Simulation summary

orthorhombic BaSi₂ (space group Pnma, orthorhombic), F_Si (site 2 of 3), 1 in every 16 substituted by optB88-vdW => net μ_spin per cell 0.999 μ_B, maximum site-projected spin moment 0.367 μ_B